{"compound": "CaZn₂AsSb(11-20) surface", "space_group": "#156", "system": "8.5 Å film", "method": "r2SCAN", "IP [eV]": 4.27}
{"compound": "ordered AlP₀.₅As₀.₅(11-20) surface", "space_group": "#160", "system": "13.8 Å film", "method": "LDA", "IP [eV]": 5.53}
{"compound": "B₂NP(11-20) surface", "space_group": "#160", "system": "8.7 Å film", "method": "HSE06@PBE", "IP [eV]": 5.22}
{"compound": "BAlAsSb(11-20) surface", "space_group": "#160", "system": "3.8 Å film", "method": "r2SCAN", "IP [eV]": 5.51}
{"compound": "ordered PbSnSe₀.₅S₂.₅", "system": "two-dimensional (2D) nanosheet", "method": "PBE", "remark": "doubtful", "IP [eV]": 6.45}
{"compound": "NaBaP", "space_group": "P-62m", "system": "(10-10) surface, 20.4 Å film", "method": "PBE", "IP [eV]": 2.31}
{"compound": "ZnPS₃", "space_group": "#12", "system": "two-dimensional (2D) nanosheet, 3 layers", "method": "LDA", "IP [eV]": 6.18}
{"compound": "wurtzite CdTe(11-20) surface", "system": "4.6 Å film", "experiment": "CdTe (F-43m): ionisation energy = 5.8 eV", "method": "LDA", "IP [eV]": 5.73}
{"compound": "ordered WS₁.₅Se₀.₅", "space_group": "#8", "system": "two-dimensional (2D) nanosheet, 1 layer", "method": "PBEsol", "remark": "doubtful", "IP [eV]": 5.65}
{"compound": "ordered In₀.₅Ga₀.₅Se", "space_group": "#156", "system": "two-dimensional (2D) nanosheet, 2 layers", "method": "HSE06", "remark": "doubtful", "IP [eV]": 6.14}
{"compound": "HfSnTeSSe₂", "system": "two-dimensional (2D) nanosheet", "method": "RPBE", "remark": "doubtful", "IP [eV]": 5.72}
{"compound": "ordered In₀.₅Ga₀.₅S", "system": "two-dimensional (2D) nanosheet", "method": "HSE06", "remark": "doubtful", "IP [eV]": 6.92}
{"compound": "As2Se3", "system": "sheet", "method": "PBEsol", "IP [eV]": 5.28}
{"compound": "ordered CuGa₀.₅Al₀.₅O₂(0 0 1) surface", "space_group": "#58", "system": "5.8 Å film", "method": "HSEsol", "IP [eV]": 5.80}
{"compound": "LiF(0 0 1) surface", "system": "17.6 Å film", "experiment": "LiF (Fm-3m): ionisation energy = 12.3 eV (approximate; called work function, vacuum level to valence band top)", "method": "HSE06+D3(BJ)", "IP [eV]": 9.33}
{"compound": "TaIrTe₄", "system": "substitutional Nb impurity at the Ta site in a sheet, 25% Nb", "method": "optB88-vdW", "IP [eV]": 4.57}
{"compound": "HfSn₂S₆", "space_group": "#12", "system": "two-dimensional (2D) nanosheet, 1 layer", "method": "PBE+D3(BJ)", "IP [eV]": 6.60}
{"compound": "LiNbS₃(11-20) surface", "space_group": "#148", "system": "12.3 Å film", "method": "PBEsol", "IP [eV]": 6.26}
{"compound": "1T-HfSe2", "space_group": "P-3m1", "system": "sheet, 3 layers", "method": "LDA", "IP [eV]": 5.53}
{"compound": "Zn2GeO4", "space_group": "I-42d", "system": "(110) surface, 10.1 Å film", "method": "PBEsol", "IP [eV]": 7.85}
{"compound": "double perovskite MgLa₂TiO₆(0 1 0) surface", "system": "11.3 Å film", "method": "PBE", "IP [eV]": 5.68}
{"compound": "rutile GeO₂(0 0 1) surface", "system": "4.3 Å film", "method": "PBEsol+D3(BJ)", "IP [eV]": 6.87}
{"compound": "monoclinic Ga₂S₃(0 1 0) surface", "system": "6.3 Å film", "method": "LDA", "IP [eV]": 6.57}
{"compound": "SiO₂(0 1 0) surface", "space_group": "#9", "system": "13.2 Å film", "experiment": "SiO2 (amorphous): ionisation energy = 9.4 eV", "method": "HSE06@PBE", "IP [eV]": 7.87}
{"compound": "orthorhombic BaCl2", "space_group": "Pnma", "system": "(001) surface, 14.0 Å film", "method": "rev-vdW-DF2", "IP [eV]": 6.81}
{"compound": "Mg2AsI", "space_group": "P3m1", "system": "(11-20) surface, 4.1 Å film", "method": "HSE06@PBE", "IP [eV]": 5.51}
{"compound": "Ta2O5", "space_group": "Cmmm", "system": "(010) surface, 6.6 Å film", "method": "PBE", "IP [eV]": 5.61}
{"compound": "Ga₂BAs₃(11-20) surface", "space_group": "#156", "system": "3.9 Å film", "method": "PBE+D3(BJ)", "IP [eV]": 5.42}
{"compound": "BiSbSeTe2", "space_group": "R3m", "system": "sheet, 2 layers", "method": "HSE06", "remark": "doubtful", "IP [eV]": 5.73}
{"compound": "ordered Cd₀.₅Zn₀.₅S(11-20) surface", "space_group": "#156", "system": "5.9 Å film", "method": "PBEsol", "IP [eV]": 6.12}
{"compound": "PtPBr", "space_group": "#156", "system": "two-dimensional (2D) nanosheet, 2 layers", "method": "optB88-vdW", "remark": "doubtful", "IP [eV]": 5.55}
{"compound": "Hf₃S₄Se₂", "system": "two-dimensional (2D) nanosheet", "method": "PBEsol", "remark": "doubtful", "IP [eV]": 5.89}